First-principles data

With PBE0, we obtain for the Mg–P complex (Mg_Si–P_Si) in α-quartz silicon dioxide (remark: the host may rearrange around Mg_Si–P_Si(+2); the host may rearrange around Mg_Si–P_Si(+1)) a (2+/+) double donor level above the valence band of 1.01 eV.
Calculations on a Ho-on-In substitution (Ho_In) in wolframite indium tantalate [P2/c] (in the growth limit that most favours this defect) with r2SCAN with HSE06 band edges yield a ΔH_f (E_F = E_VBM + E_g/2) of 0.30 eV.
Calculations on an interstitial H atom (H_i) in AgInO8S2 [C2/m] (in the growth limit that most favours this defect) with r2SCAN with HSE06 band edges yield a defect formation energy of the +1 charge state for E_F at the valence band edge of -0.89 eV and a defect formation energy of the -1 charge state for E_F at the valence band edge of 5.12 eV.
Calculations on Br3ClI3Nb3Se [P3m1] with r2SCAN+rVV10 yield a V/N of 27.9 Å^3/atom.
Calculations on a neutral vacancy on the Ba sublattice (V_Ba) in Ba3Nb16O23 [Cmmm] (2a position, fractional coordinates 0, 0, 0, barium-rich environment) with DFT (r2SCAN) yield an unrelaxed defect formation energy of 5.24 eV and a Δμ_tot of 0.0 μB.
Calculations on the Fe–Si complex (Fe_Ga–Si_Ga) in wurtzite gallium(III) nitride [P6_3mc] with hybrid DFT (HSE06) yield a (+/0) donor level above the valence band of 2.18 eV and a (+/0) donor level below the conduction band of 1.01 eV.
With DD-RSH-CAM, we obtain for interstitial H in Ca6HfO8 [Fm-3m] a (+/-) transition level above the valence band of 5.57 eV and a (+/-) transition level below the conduction band of 2.21 eV.
With DFT (r2SCAN), we obtain for GaO5V2 [P-1] a ΔE_f of -2.48 eV per atom.
Calculations on the W–H complex (W_Hf–H_i) in HfZrO4 (HZO) [Pc] (compositionally ordered alloy) with PBE0 (remark: some electrons of W_Hf–H_i(-3) may be the host's own) yield a (2-/3-) triple acceptor level above the valence band of 5.32 eV.
Calculations on a (111) slab of CdCu2Se2SiTe2 [Fmm2] (half a layer of Cd termination above Te, from the bulk band edges) with hybrid DFT (HSE06) yield a valence band maximum below the vacuum level of 4.81 eV.
With r2SCAN+rVV10, we obtain for SbPO4 (antimony(III) phosphate) [P2_1/m] a P–O nearest-neighbor distance of 1.52 angstrom and a Sb–O nearest-neighbor distance of 2.00 angstrom.
With r2SCAN with HSE06 band edges, we obtain for Nd on Ge's site in gamma-Ge3N4 [Fd-3m] (site 8a at 0.12 0.12 0.12, in equilibrium with the phases into which the crystal would decompose) a ΔH_f (E_F = E_VBM + E_g/2) of 4.58 eV.